First-principles data

- In2CS in P3m1, (11-20)-oriented surface, d_slab = 7.6 Å: rSCAN ionization potential 5.12 eV
- ordered Sn1.5Si1.5N4 in Pm: DFT-LDA volume 13.0 Å³ per atom
- NiCdSb4 in P21/c: GGA-PBEsol density of states within about 0.4 eV of the Fermi level 0.552 states/eV per atom
- Al5InP3As3 in Cm, (010)-oriented surface, d_slab = 6.0 Å: HSE06@PBE ionization potential 5.87 eV